Simulation summary

Ti4La2O11 in P63, hexagonal by G0W0 with the Bethe-Salpeter equation (from r2SCAN) -> energy of the lowest direct exciton by G0W0 and the Bethe-Salpeter equation 3.41 eV, calculated binding energy of the exciton that the optical gap counts 0.60 eV
NiAs2S4 in P21/c, monoclinic by G0W0 with the Bethe-Salpeter equation (from r2SCAN) -> energy of the lowest direct exciton by G0W0 and the Bethe-Salpeter equation 1.21 eV, calculated binding energy of the exciton that the optical gap counts 0.21 eV